Simulation summary

Task: estimate the r2SCAN+SOC result for trigonal MoAs (molybdenum monoarsenide) (P3m1).
Answer: electronic density of states near the Fermi level (within about 0.4 eV) 0.453 states/eV per atom

Task: estimate the DFT (LDA) result for hexagonal As<sub>4</sub>Rh<sub>6</sub>Sc (P-6m2).
Answer: electronic density of states near the Fermi level (within about 0.4 eV) 0.551 states/eV per atom

Task: estimate the DFT (r2SCAN) result for N substituting for P (site 5 of 6) in TaNb3AsP3 (Cm) (1 in 12).
Answer: electronic density of states near the Fermi level (within about 0.4 eV) 0.214 states/eV per atom

Task: estimate the rVV10 result for Zn<sub>Co</sub> in cubic AlCo<sub>2</sub>Mn (Fm-3m) (1/16 substitution).
Answer: electronic density of states near the Fermi level (within about 0.4 eV) 0.632 states/eV per atom, spin polarisation in the vicinity of the Fermi level 58.67 %, total spin moment m<sub>s</sub> of the cell 31.56 μ_B and largest local spin magnetic moment μ<sub>spin</sub> 2.541 μ_B

Task: estimate the hybrid DFT (HSE06) result for hexagonal CeZn<sub>5</sub> (P6/mmm).
Answer: electronic density of states near the Fermi level (within about 0.4 eV) 0.305 states/eV per atom and largest local spin magnetic moment μ<sub>spin</sub> 0.976 μ_B

Q: What does r2SCAN+SOC give for Si substituting for Ga in Hf2GaC (R3m) (1 in 7)?
A: The electronic density of states near the Fermi level (within about 0.4 eV) is 0.308 states/eV per atom.

Task: estimate the hybrid DFT (HSE06) result for a neutral Si vacancy in ScHf5Si4 (P4/m) (40-atom cell).
Answer: electronic density of states near the Fermi level (within about 0.4 eV) 0.565 states/eV per atom

Task: estimate the MS-PBEl result for Lu<sub>W</sub> in D019 Ir<sub>3</sub>W (P6<sub>3</sub>/mmc) (1/6 substitution).
Answer: electronic density of states near the Fermi level (within about 0.4 eV) 0.450 states/eV per atom

Q: What does DFT (r2SCAN) give for neutral Vac<sub>Rh</sub> in tetragonal CoRh<sub>2</sub>Ru (P4/mmm) (32-atom supercell)?
A: The electronic density of states near the Fermi level (within about 0.4 eV) is 1.046 states/eV per atom, the spin polarisation in the vicinity of the Fermi level is -22.41 %, the total spin moment m<sub>s</sub> of the cell is 20.6 μ_B and the largest local spin magnetic moment μ<sub>spin</sub> is 2.216 μ_B.

Q: What does N12 give for neutral Vac<sub>Au</sub> (site 3 of 3) in orthorhombic Au<sub>5</sub>Cu<sub>6</sub>Ni (Cmmm) (36-atom supercell)?
A: The electronic density of states near the Fermi level (within about 0.4 eV) is 0.339 states/eV per atom.

Task: estimate the DFT (LDA) result for Nb<sub>Pt</sub> in moncheite (platinum ditelluride) (with 5.56% niobium).
Answer: electronic density of states near the Fermi level (within about 0.4 eV) 0.454 states/eV per atom

Task: estimate the hybrid DFT (HSE06) result for neutral Vac<sub>Si</sub> (site 1 of 5) in trigonal C<sub>6</sub>MoSi<sub>5</sub> (P3m1) (48-atom supercell).
Answer: electronic density of states near the Fermi level (within about 0.4 eV) 0.125 states/eV per atom

Task: estimate the SOGGA11 result for monoclinic Hf<sub>4</sub>In<sub>5</sub>Zn<sub>2</sub> (P2/m).
Answer: electronic density of states near the Fermi level (within about 0.4 eV) 0.444 states/eV per atom

Q: What does BLYP give for neutral Vac<sub>W</sub> (next to 4 Mo, 4 Ni and 4 W) in tetragonal ordered W<sub>1.5</sub>Mo<sub>1.5</sub>Ni (P4mm) (32-atom supercell)?
A: The electronic density of states near the Fermi level (within about 0.4 eV) is 0.914 states/eV per atom.

Q: What does optB88-vdW give for Na<sub>Ir</sub> in fcc iridium (1/27 substitution)?
A: The electronic density of states near the Fermi level (within about 0.4 eV) is 0.970 states/eV per atom.

Q: What does hybrid DFT (HSE06) give for Se<sub>S</sub> (site 4 of 8) in triclinic S<sub>8</sub>SnTa<sub>2</sub>W (P1) (1/16 substitution)?
A: The electronic density of states near the Fermi level (within about 0.4 eV) is 0.254 states/eV per atom.